Calculated properties

compound & space group & case & theory & workfunction [eV] \\
\hline
NiRhPt2 & P4/mmm & (101) surface & r²SCAN & 4.95 \\